Q: What does SevenNet-l3i5 (machine-learned potential) give for Pd₈Ag [I4/mmm, no. 139] ((001) in-plane biaxial strain of +1.2%)?
A: The strain energy per atom is 1.556 meV/atom and the average in-plane stress (tensile positive) is 1.280 GPa.

Q: What does r2SCAN give for Sb₄N₆O [Pnnm, no. 58]?
A: The K_0 is 65 GPa.

Task: estimate the HSE06 result for Na₂LiSbS₄ [I4̄, no. 82] (fixed Na₂LiSbSe₄ cell).
Answer: calculated bandgap energy 3.16 eV

Q: What does PBEsol give for Cs₂PuO₂F₄ [C2/m, no. 12]?
A: The formation enthalpy is -2.97 eV/atom.

Q: What does HSE06 give for Ti4CuNi [P4/mmm] (at 2 GPa)?
A: The density of electronic states g(E) within roughly 0.2 eV on either side of the Fermi level is 0.477 states/eV per atom.

Task: estimate the r2SCAN+D3(BJ) result for C₄H₆I₂N₂Zn [Cmcm, no. 63] (at 4 GPa) (remark: without LO-TO splitting).
Answer: ω_max(Γ) 3213 1/cm

Q: What does r2SCAN give for bismuth monotelluride [P6₃/mmc, no. 194]?
A: The density of electronic states g(E) within roughly 0.4 eV on either side of the Fermi level is 0.611 states/eV per atom and the total energy with respect to the NaCl-type structure is 59.52 meV/atom.

Task: estimate the HSE06 result for Al₃SiCP₂N [Pm, no. 6] (Pm ordering, 46% unlike pairs).
Answer: E_rel (reference: Pm ordering, 62% unlike pairs) 98.92 meV/atom

Q: What does MACE-MPA-0 (machine-learned potential) give for LaLu₂NbO₇ [Cmcm, no. 63]?
A: The mean atomic volume is 13.5 Å³/atom.

Q: What does r2SCAN+D3(BJ) give for C₁₄H₈Se₂ [P2₁/c, no. 14] (+2% equibiaxial strain in (100), other strain components zero)?
A: The mean nearest-neighbour (NN) spacing is 1.226 Å, the d_min(Se–first shell) is 1.881 Å and the maximum first-shell Se–neighbour separation r_max is 1.887 Å.

Task: estimate the r2SCAN result for Ti₂W₁₀Al₃Cu [Fmm2, no. 42] ((001) in-plane biaxial strain of +1.5%).
Answer: a-axis lattice constant 10.13 Å, lattice constant b 10.14 Å, c-axis length 9.728 Å, theoretical density 13.83 g/cc, mean nearest-neighbour (NN) spacing 2.552 Å and d_min(Cu–first shell) 2.721 Å

Q: What does SG4 give for gamma-tellurium dioxide (uniaxial ε_[001] = +2%, ε_⊥ = 0)?
A: The harmonic average of the effective mass of holes over crystal directions is 3.511 m0, the median photon energy hν for optical transitions is 5.992 eV, the strain energy per atom is 0.472 meV/atom and the uniaxial stress σ (positive in tension) is 0.820 GPa.